Calculated properties

Compound & Space group & Theory & Result & measured \\
\hline
wittichenite (BiCu$_{3}$S$_{3}$) & - & DFT-r2SCAN & volumetric mass density 6.12 g/cm3; formation energy ΔE$_{cp}$ relative to the most competing phases 12 meV/atom; crystal binding energy relative to isolated atoms 3.55 eV atom⁻¹ & density = 6.19 g/cm³ (wittichenite) \\
AlHfF$_{7}$ & #14 & a fit to the RPA's screening (on r²SCAN's bands) & screening parameter 1.47 Å⁻¹ & - \\
KThIr$_{3}$Ge$_{3}$ & #129 & r²SCAN+rVV10 & bulk modulus 49 GPa & - \\
Ni$_{2}$Te & #164 & DFT-r2SCAN & atomic volume 17.7 Å³/atom & - \\
CsZr$_{3}$Se$_{6}$(001) slab & #12 & DFT-r2SCAN & non-dissociative H$_{2}$ adsorption energy with the r2SCAN functional -0.07 eV & - \\
Ta$_{5}$Nb$_{7}$ & #65 & DFT-r2SCAN & net magnetization 0.00 μB per atom & - \\
Cd$_{3}$S$_{2}$BrCl & #198 & r²SCAN+rVV10 & net magnetization 0.00 μB per atom & - \\
Cd$_{2}$SiO$_{4}$(112) slab & #62 & DFT-r2SCAN & surface energy per unit area 1.04 J/m² & - \\